DFT results

When Tl4Sc3USe8 (R-3m) is calculated with r²SCAN+rVV10, the heat of formation is -1.4 eV per atom.
When Nb2Pd5Pt5 (C2/m) is calculated with r²SCAN, the heat of formation is -0.5 eV per atom.
When K3PmHo2S6 (C2/m) is calculated with r²SCAN+rVV10, the heat of formation is -2.2 eV per atom.
We ran r²SCAN on Sc8RhAg2 (C2/m) and found that its heat of formation is -0.3 eV per atom.
When Ta2Ni9Zn (P4/mmm) is calculated with r²SCAN, the heat of formation is -0.3 eV per atom.
We ran r²SCAN on ordered Cu4Se1.5S1.5 (R-3m) and found that its heat of formation is -0.2 eV per atom.
When LaAgZn (C2/m) is calculated with r²SCAN, the heat of formation is -0.3 eV per atom.
When BaSrCu2O4 (P4/mmm) is calculated with r²SCAN+U, the heat of formation is -1.9 eV per atom.
When CsRb3Tl2F6 (C2/m) is calculated with r²SCAN, the heat of formation is -2.5 eV per atom.
When SrPd3Ag2 (P6/mmm) is calculated with r²SCAN, the heat of formation is -0.4 eV per atom.
We ran r²SCAN on ordered YSe0.75S0.25 (Cmmm) and found that its heat of formation is -2.1 eV per atom.
When LaGaGe (P3m1) is calculated with r²SCAN, the heat of formation is -0.9 eV per atom.
We ran r²SCAN on MgGaAlGe (R3m) and found that its heat of formation is 0.0 eV per atom.
When Rb2SrCeBr8 (P2/m) is calculated with r²SCAN+rVV10, the heat of formation is -1.9 eV per atom.
We ran r²SCAN+rVV10 on Y5PTe5 (C2/m) and found that its heat of formation is -1.7 eV per atom.
When BaSrLuBiO6 (Pc) is calculated with r²SCAN, the heat of formation is -2.7 eV per atom.
We ran r²SCAN on Ti2FePt9 (P4/mmm) and found that its heat of formation is -0.7 eV per atom.
When Ta7Fe6B8 (P6/m) is calculated with r²SCAN, the heat of formation is -0.6 eV per atom.
We ran r²SCAN+rVV10 on Sr3Th2PaP6 (C2/m) and found that its heat of formation is -1.6 eV per atom.
When NaFeAlH6 (P312) is calculated with r²SCAN, the heat of formation is -0.2 eV per atom.
We ran r²SCAN on Cu2AuGe4 (C2/m) and found that its heat of formation is 0.1 eV per atom.
We ran r²SCAN on HfTaCo4 (F-43m) and found that its heat of formation is -0.2 eV per atom.
We ran r²SCAN on Ca10AlTi8TaSi10O50 (P-1) and found that its heat of formation is -3.3 eV per atom.
When Ca4MgSn3 (I4/mcm) is calculated with r²SCAN, the heat of formation is -0.7 eV per atom.